First-principles data

## HfPdCu (110) surface (I4mm), 14.3 Å thick
WC results
remark: doubtful
density of states within about 0.2 eV of the Fermi level: 0.465 states/eV per atom

## NiAu2In, (100) film, about 8 Å thick ({110} on the underlying tetragonal axes), with Sn for the outermost In
WC results
remark: doubtful
density of states within about 0.2 eV of the Fermi level: 0.483 states/eV per atom

## MgNi2P2 (I4/mmm)
hybrid DFT (HSE06) results
density of states within about 0.2 eV of the Fermi level: 0.307 states/eV per atom

## MgPtIn (I4mm), (100) surface, 13.9 Å film
mBEEF results
density of states within about 0.2 eV of the Fermi level: 0.256 states/eV per atom

## CrRh2 (Cmcm), (010) surface, 13.7 Å film
DFT (PBEsol) results
density of states within about 0.2 eV of the Fermi level: 1.346 states/eV per atom

## VFe2Pt2 (001) surface (C2/m), 8.5 Å thick
DFT (PBEsol) results
remark: doubtful
density of states within about 0.2 eV of the Fermi level: 1.080 states/eV per atom
spin polarisation near the Fermi level: -34.74 %
largest spin moment on one atom: 2.763 μB

## MnFe2Al3, slab model of the (101) surface, t_film ≈ 8 Å, surface ∥ parent {310}_cubic, outermost Al → In
hybrid DFT (HSE06) results
density of states within about 0.2 eV of the Fermi level: 0.261 states/eV per atom
spin polarisation near the Fermi level: 3.04 %
largest spin moment on one atom: 3.820 μB

## CoNiAl6 (11-20) surface (R3m), 5.5 Å thick
DFT (r2SCAN) results
density of states within about 0.2 eV of the Fermi level: 0.529 states/eV per atom
spin polarisation near the Fermi level: -30.71 %
largest spin moment on one atom: 1.953 μB